Crystal; Symmetry; System; Theory; Remark; Result
Cu3Te4Cl4; Cmce, #64; -; optB86b-vdW; -; "ρ 4.77 g/cm³; energy relative to competing phases 72 meV per atom"
ZrCrFe; Cmcm; -; DFT (r2SCAN); -; magnetization M 0.59 μB/atom
BeZnP2; Cmcm; (110) surface; DFT (r2SCAN); -; γ_surf 0.64 J m⁻²
Zn2NiBa2P3; P6_3/mmc, #194; -; DFT (r2SCAN); -; V/N 22.1 Å³ per atom
TaSrSO7; C2/m, #12; -; DFT (r2SCAN); -; V/N 12.8 Å³ per atom
Co2YLuC2; P-4m2, #115; (001) face; DFT (r2SCAN); -; work function 2.63 eV
WSi3; I4/mmm, #139; -; DFT (r2SCAN); -; "ρ 7.70 g/cm³; energy relative to competing phases 303 meV per atom; atomization energy per atom 5.42 eV per atom; DOS(E_F) 0.34 per eV per atom"
Ga2Ni2O5; C2/m, #12; -; r²SCAN+U; -; "ρ 6.23 g/cm³; energy relative to competing phases 41 meV per atom"
Rh2AlFeCu2O7; R3m, #160; -; r²SCAN+U+rVV10; -; "shear modulus μ 52 GPa; Young modulus 144 GPa"
NiSiO4; Cm, #8; -; r²SCAN+U; -; "ρ 3.38 g/cm³; energy relative to competing phases 17 meV per atom"
LiCaAs; Pnma; -; hybrid DFT (HSE06); -; calculated energy gap 1.79 eV
TaNb7Mn16Sn8; Fm-3m; double counting: fixed, bands: pbesol, kelvin: 600; PBEsol+DMFT at 600 K with a fixed double counting, paramagnetic; -; "DMFT gap in the paramagnetic phase 0.0 eV; largest screened local moment along one axis from paramagnetic DMFT 2.17 Bohr magnetons; highest DMFT-calculated instantaneous local moment along the quantization axis 2.81 Bohr magnetons"
CoPd5Te4; I222; -; DFT (r2SCAN); -; V/N 19.3 Å³ per atom
VTi3Mg4N8; P6_3/mmc, #194; -; DFT (r2SCAN); the magnetic order is undecided; magnetization M 0.06 μB/atom
CuRhTa; Imm2, #44; (110) face; DFT (r2SCAN); -; work function 4.97 eV
Ca2ZnIrO6; P21/c; -; hybrid DFT (HSE06); -; calculated energy gap 1.77 eV